[r²SCAN] Hf2GaN (P63/mmc, No. 194), (10-10)-oriented surface, slab thickness = 11.0 Å: surface energy γ = 2.5 J m-2